| Compound | System | Theory | Remark | Initial-state O 1s core-level binding energy shift relative to the O average in the defect-free film [eV] | Initial-state O 1s core-level binding energy shift relative to the same atom in the defect-free structure [eV] |
|---|---|---|---|---|---|
| amorphous In-Ga oxide (In:Ga = 1:2) | O atom (of a hydroxyl; neighbours Ga at 1.86 Å (which has 4 O), Ga at 1.90 Å (4 O); H at 0.999 Å; 1.0 Å from the defect) at interstitial H (charge -1; as a hydroxyl; nearest metals Ga at 2.4 Å, Ga at 2.5 Å, Ga at 2.5 Å, In at 2.9 Å and Ga at 3.2 Å) | DFT-r2SCAN | not checked against measurements; a learned potential made the glass; metals trap two of the electrons, and in HSE06 such forms are almost never as stable as charge +1; without the cell's charged background, about 0.2 eV higher per unit of positive charge; with the core hole its sign may differ | 0.14 | -0.14 |
| a-InZnO (In:Zn = 2:1) | O atom (bonded to 4 In; 3.03 Å from the defect) at interstitial H (charge -1; as a hydroxyl; nearest metals Zn at 2.5 Å, In at 2.5 Å, Zn at 2.5 Å, In at 2.9 Å and Zn at 3.1 Å) | DFT-r2SCAN | not checked against measurements; a learned potential made the glass; it may ionize in a larger cell; metals trap two of the electrons, and in HSE06 such forms are almost never as stable as charge +1; without the cell's charged background, about 0.2 eV higher per unit of positive charge; with the core hole its sign may differ | 0.31 | 0.33 |
| non-crystalline In–Ga–Zn oxide with [In]:[Ga]:[Zn] = 4:1:1 | O atom (bonded to 3 In; 2.64 Å from the defect) at interstitial H (charge +1; as a hydroxyl; nearest metals In at 2.5 Å, In at 2.5 Å, In at 2.8 Å, In at 3.0 Å and In at 3.3 Å) | DFT-r2SCAN | not checked against measurements; a learned potential made the glass; without the cell's charged background, about 0.2 eV higher per unit of positive charge; with the core hole its sign may differ | -0.54 | 0.12 |
| a-InGaO (In:Ga = 1:1) | O atom (bonded to 2 In and 1 Ga; 2.89 Å from the defect) at an O vacancy (charge +2; the missing O was bonded to 1 In and 2 Ga; nearest metals Ga at 1.8 Å, In at 1.9 Å, Ga at 2.9 Å, Ga at 3.2 Å and In at 3.7 Å) | DFT-r2SCAN | not checked against measurements; a learned potential made the glass; without the cell's charged background, about 0.2 eV higher per unit of positive charge; with the core hole its sign may differ | -0.29 | 0.18 |
| a-InZnO (In:Zn = 1:2) | O atom (bonded to 3 In and 1 Zn; to 2 In and 2 Zn without the defect; 1.91 Å from the defect) at an O vacancy holding two H (charge +2; as one H on metal and a hydroxyl; the missing O was bonded to 1 In and 3 Zn; nearest metals Zn at 1.7 Å, In at 1.9 Å, Zn at 2.2 Å, Zn at 2.7 Å and In at 3.3 Å) | DFT-r2SCAN | not checked against measurements; a learned potential made the glass; without the cell's charged background, about 0.2 eV higher per unit of positive charge; with the core hole its sign may differ | 0.18 | 0.30 |
| a-GaZnO (Ga:Zn = 1:1) | O atom (neighbours Ga at 1.81 Å (which has 4 O), Zn at 1.92 Å (4 O), Zn at 2.01 Å (4 O); 3.58 Å from the defect) at an O vacancy holding one H (charge -1; as H on metal; the missing O was bonded to 2 Ga and 2 Zn; nearest metals Ga at 1.7 Å, Zn at 2.1 Å, Ga at 2.3 Å, Zn at 2.4 Å and Zn at 2.8 Å) | DFT-r2SCAN | not checked against measurements; a learned potential made the glass; it may ionize in a larger cell; metals trap two of the electrons; without the cell's charged background, about 0.2 eV higher per unit of positive charge; with the core hole its sign may differ | -0.45 | -0.72 |
| Ga₂O₃ in the amorphous state | O atom (bonded to 3 Ga; 2.38 Å from the defect) at interstitial H (charge -1; as H on metal; nearest metals Ga at 1.6 Å, Ga at 1.8 Å, Ga at 2.8 Å, Ga at 2.9 Å and Ga at 3.0 Å) | DFT-r2SCAN | not checked against measurements; a learned potential made the glass; usually not the lowest form at this charge; without the cell's charged background, about 0.2 eV higher per unit of positive charge; with the core hole its sign may differ | -0.96 | -0.48 |
| non-crystalline In–Ga–Zn oxide with [In]:[Ga]:[Zn] = 2:1:3 | O atom (bonded to 1 In, 2 Ga and 1 Zn; 3.52 Å from the defect) at an O vacancy holding one H (charge +1; as H on metal; the missing O was bonded to 1 In, 1 Ga and 2 Zn; nearest metals Zn at 1.8 Å, Zn at 1.9 Å, In at 2.2 Å, Ga at 2.3 Å and Zn at 3.4 Å) | DFT-r2SCAN | not checked against measurements; a learned potential made the glass; without the cell's charged background, about 0.2 eV higher per unit of positive charge; with the core hole its sign may differ | 0.96 | 0.28 |
| non-crystalline In–Ga–Zn oxide with [In]:[Ga]:[Zn] = 3:2:1 | O atom (bonded to 4 In; 2.76 Å from the defect) at an O vacancy with one H 6.8 Å away (charge +1; as H on metal; the missing O was bonded to 2 In, 1 Ga and 1 Zn; the metals nearest to the vacant site are Zn at 1.9 Å, In at 1.9 Å, Ga at 2.3 Å, In at 2.5 Å and In at 3.4 Å) | DFT-r2SCAN | not checked against measurements; a learned potential made the glass; includes a lasting rearrangement of the glass; without the cell's charged background, about 0.2 eV higher per unit of positive charge; with the core hole its sign may differ | -0.27 | 0.22 |
| a-GaZnO (Ga:Zn = 1:5) | O atom (bonded to 2 Ga and 1 Zn; 3.05 Å from the defect) at an O vacancy holding one H (charge +1; as H on metal; the missing O was bonded to 1 Ga and 3 Zn; nearest metals Ga at 1.8 Å, Zn at 2.0 Å, Zn at 2.5 Å, Zn at 2.7 Å and Ga at 3.2 Å) | DFT-r2SCAN | not checked against measurements; a learned potential made the glass; without the cell's charged background, about 0.2 eV higher per unit of positive charge; with the core hole its sign may differ | 0.28 | 0.15 |